Computed values

a-InGaZnO (In:Ga:Zn = 1:1:2), Zn atom (bonded to 5 O; to 4 O without the defect; 2.23 Å from the defect) at interstitial H (charge -1; as a hydroxyl; nearest metals Zn at 2.2 Å, In at 2.4 Å, Zn at 2.4 Å, Zn at 2.7 Å and Zn at 3.0 Å) | DFT (r2SCAN) (remark: not checked against measurements; a learned potential made the glass; it may ionize in a larger cell; metals trap two of the electrons, and in HSE06 such forms are almost never as stable as charge +1; without the cell's charged background, about 0.2 eV higher per unit of positive charge; with the core hole its sign may differ) | Zn 1s BE shift (initial state only) vs. mean Zn BE of the defect-free film -0.37 eV | initial-state Zn 1s core-level binding energy shift relative to the same atom in the defect-free structure -0.35 eV
a-InZnO (In:Zn = 1:3), Zn atom (bonded to 4 O; 4.00 Å from the defect) at an O vacancy (charge 0; the missing O was bonded to 2 In and 1 Zn; nearest metals In at 2.0 Å, In at 2.1 Å, Zn at 2.6 Å, Zn at 2.8 Å and Zn at 3.4 Å) | DFT (r2SCAN) (remark: not checked against measurements; a learned potential made the glass; it may ionize in a larger cell; with the core hole its sign may differ) | Zn 1s BE shift (initial state only) vs. mean Zn BE of the defect-free film -0.03 eV | initial-state Zn 1s core-level binding energy shift relative to the same atom in the defect-free structure 0.04 eV
a-GaZnO (Ga:Zn = 1:1), Zn atom (bonded to 6 O; 3.82 Å from the defect) at an O vacancy holding one H (charge +1; as H on metal; the missing O was bonded to 2 Ga and 2 Zn; nearest metals Ga at 1.8 Å, Ga at 2.1 Å, Zn at 2.4 Å, Zn at 2.4 Å and Zn at 3.5 Å) | DFT (r2SCAN) (remark: not checked against measurements; a learned potential made the glass; without the cell's charged background, about 0.2 eV higher per unit of positive charge; with the core hole its sign may differ) | Zn 1s BE shift (initial state only) vs. mean Zn BE of the defect-free film -0.51 eV | initial-state Zn 1s core-level binding energy shift relative to the same atom in the defect-free structure 0.12 eV
a-GaZnO (Ga:Zn = 1:2), Zn atom (bonded to 4 O; 3.51 Å from the defect) at an O vacancy holding one H (charge +1; as H on metal; the missing O was bonded to 1 Ga and 3 Zn; nearest metals Zn at 1.8 Å, Zn at 1.9 Å, Zn at 2.8 Å, Ga at 3.0 Å and Zn at 3.2 Å) | DFT (r2SCAN) (remark: not checked against measurements; a learned potential made the glass; includes a lasting rearrangement of the glass; without the cell's charged background, about 0.2 eV higher per unit of positive charge; with the core hole its sign may differ) | Zn 1s BE shift (initial state only) vs. mean Zn BE of the defect-free film -0.06 eV | initial-state Zn 1s core-level binding energy shift relative to the same atom in the defect-free structure -0.09 eV
amorphous In-Zn oxide (In:Zn = 1:1), Zn atom (neighbours O at 1.91, 1.96 and 2.07 Å; H at 1.60 Å; nearest metal Zn at 2.82 Å; 1.6 Å from the defect) at an O vacancy with one H 2.3 Å away (charge -1; as H on metal; the missing O was bonded to 1 In and 3 Zn; the metals nearest to the vacant site are In at 1.5 Å, Zn at 1.7 Å, Zn at 1.9 Å, Zn at 2.4 Å and Zn at 3.4 Å) | DFT (r2SCAN) (remark: not checked against measurements; a learned potential made the glass; it may ionize in a larger cell; metals trap two of the electrons, and in HSE06 such forms are almost never as stable as charge +1; without the cell's charged background, about 0.2 eV higher per unit of positive charge; with the core hole its sign may differ) | Zn 1s BE shift (initial state only) vs. mean Zn BE of the defect-free film 0.41 eV | initial-state Zn 1s core-level binding energy shift relative to the same atom in the defect-free structure 0.35 eV
a-InZnO (In:Zn = 1:5), Zn atom (bonded to 4 O; 2.89 Å from the defect) at interstitial H (charge +1; as a hydroxyl; nearest metals In at 2.5 Å, Zn at 2.5 Å, Zn at 2.6 Å, Zn at 2.8 Å and Zn at 2.8 Å) | DFT (r2SCAN) (remark: not checked against measurements; a learned potential made the glass; includes a lasting rearrangement of the glass; without the cell's charged background, about 0.2 eV higher per unit of positive charge; with the core hole its sign may differ) | Zn 1s BE shift (initial state only) vs. mean Zn BE of the defect-free film -0.28 eV | initial-state Zn 1s core-level binding energy shift relative to the same atom in the defect-free structure 0.07 eV
amorphous In-Ga-Zn oxide (In:Ga:Zn = 1:3:2), Zn atom (bonded to 3 O; 3.23 Å from the defect) at interstitial H (charge -1; as a hydroxyl; nearest metals Ga at 2.4 Å, Ga at 2.7 Å, Ga at 2.7 Å, Zn at 2.7 Å and Zn at 2.7 Å) | DFT (r2SCAN) (remark: not checked against measurements; a learned potential made the glass; metals trap two of the electrons, and in HSE06 such forms are almost never as stable as charge +1; includes a lasting rearrangement of the glass; without the cell's charged background, about 0.2 eV higher per unit of positive charge; with the core hole its sign may differ) | Zn 1s BE shift (initial state only) vs. mean Zn BE of the defect-free film 0.99 eV | initial-state Zn 1s core-level binding energy shift relative to the same atom in the defect-free structure 0.23 eV
amorphous Ga-Zn oxide (Ga:Zn = 1:5), Zn atom (bonded to 4 O; 3.91 Å from the defect) at interstitial H (charge -1; as H on metal; nearest metals Zn at 1.6 Å, Zn at 1.7 Å, Zn at 2.4 Å, Zn at 2.4 Å and Zn at 3.0 Å) | DFT (r2SCAN) (remark: not checked against measurements; a learned potential made the glass; usually not the lowest form at this charge; without the cell's charged background, about 0.2 eV higher per unit of positive charge; with the core hole its sign may differ) | Zn 1s BE shift (initial state only) vs. mean Zn BE of the defect-free film -0.32 eV | initial-state Zn 1s core-level binding energy shift relative to the same atom in the defect-free structure -0.54 eV
a-InZnO (In:Zn = 1:2), Zn atom (bonded to 3 O and 1 H; to 5 O without the defect; 1.73 Å from the defect) at an O vacancy holding one H (charge -1; as H on metal; the missing O was bonded to 4 Zn; nearest metals Zn at 1.7 Å, Zn at 1.7 Å, Zn at 1.9 Å, Zn at 2.3 Å and Zn at 3.2 Å) | DFT (r2SCAN) (remark: not checked against measurements; a learned potential made the glass; it may ionize in a larger cell; metals trap two of the electrons, and in HSE06 such forms are almost never as stable as charge +1; without the cell's charged background, about 0.2 eV higher per unit of positive charge; with the core hole its sign may differ) | Zn 1s BE shift (initial state only) vs. mean Zn BE of the defect-free film 0.61 eV | initial-state Zn 1s core-level binding energy shift relative to the same atom in the defect-free structure 0.39 eV
a-InGaZnO (In:Ga:Zn = 2:1:3), Zn atom (bonded to 4 O; 3.02 Å from the defect) at interstitial H (charge +1; as a hydroxyl; nearest metals Zn at 2.4 Å, In at 2.7 Å, In at 2.7 Å, Zn at 2.9 Å and Zn at 3.0 Å) | DFT (r2SCAN) (remark: not checked against measurements; a learned potential made the glass; without the cell's charged background, about 0.2 eV higher per unit of positive charge; with the core hole its sign may differ) | Zn 1s BE shift (initial state only) vs. mean Zn BE of the defect-free film -0.03 eV | initial-state Zn 1s core-level binding energy shift relative to the same atom in the defect-free structure 0.07 eV
a-InGaZnO (In:Ga:Zn = 1:3:6), Zn atom (bonded to 4 O; 2.94 Å from the defect) at an O vacancy (charge +2; the missing O was bonded to 1 Ga and 2 Zn; nearest metals Zn at 2.3 Å, Zn at 2.4 Å, Ga at 2.5 Å, Zn at 2.9 Å and Ga at 3.0 Å) | DFT (r2SCAN) (remark: not checked against measurements; a learned potential made the glass; without the cell's charged background, about 0.2 eV higher per unit of positive charge; with the core hole its sign may differ) | Zn 1s BE shift (initial state only) vs. mean Zn BE of the defect-free film -0.05 eV | initial-state Zn 1s core-level binding energy shift relative to the same atom in the defect-free structure 0.04 eV